| formula | space group | system | functional | result |
|---|---|---|---|---|
| Sr$_6$IrPt | P$\bar{3}$1c, #163 | neutral strontium-site vacancy (VSr), 32-atom host supercell | LDA | DOS within ~0.4 eV of E$_F$ 0.538 states/eV per atom |
| Mo$_3$S$_5$Te | Cm, #8 | - | vdW-DF | directionally averaged hole effective mass (harmonic mean) 0.993 m_0 |